{"compound": "free-standing (0001) film of 4 cation layers cut from hexagonal (P-3m1) La2O3", "system": "hkl for a 3.9 × 3.9 × 6.1 Å cell, 2×2 in-plane cell, +3 NH3 per face per 53 Å²", "method": "PBEsol on r²SCAN+rVV10 geometries", "remark": "not checked against measurements; sensitive to the arrangement of H", "magnitude of the difference between its faces' vacuum levels [eV]": 0.01}
{"compound": "a free-standing (011) film of 8 cation layers cut from monoclinic (P21/c) HfO2", "system": "with 3 × (O added as a peroxide) on each face per 37 Å² cell", "method": "r²SCAN on r²SCAN+rVV10 geometries", "remark": "not checked against measurements", "magnitude of the difference between its faces' vacuum levels [eV]": 0.01}